Computed values

alpha-quartz SiO2 (space group P3221), C on Si's site next to S on O's site, charge -1, spin 1/2, about C1 symmetry, nucleus: Si with 4 O at 1.61 to 1.63 Å, 2.62 Å from the atom with the most spin by PBEsol on HSE06 geometries (remark: a lower, rearranged state exists) -> Voronoi spin population of the atom 0.007 electrons
monoclinic zirconium dioxide (space group P2₁/c), Co dopant on a Zr site, charge -1, spin 2, about C1 symmetry, nucleus: Co with 5 O at 1.89 to 2.30 Å, part of the defect and with the most spin by HSE06 -> Voronoi spin population of the atom 3.204 electrons, integrated s spin density inside the atomic PAW sphere 0.002 electrons, integrated p spin density inside the atomic PAW sphere 0.019 electrons, N_d↑ − N_d↓ in the atom's PAW sphere 3.149 electrons
HfSiO4 (space group I41/amd), Si on Hf's site next to a vacancy of Hf, charge -1, spin 1/2, about C1 symmetry, nucleus: Si with 4 O at 1.62 to 1.63 Å, 3.49 Å from the atom with the most spin by r2SCAN on HSE06 geometries -> Voronoi spin population of the atom 0.000 electrons
corundum (aluminum oxide), complex of a Hf dopant on an Al site and an O-site vacancy, charge -1, spin 1, about C1 symmetry, nucleus: Hf with 5 O at 2.09 to 2.40 Å, part of the defect and with the most spin by r2SCAN on HSE06 geometries (remark: the ground state is unsure) -> Voronoi spin population of the atom 0.967 electrons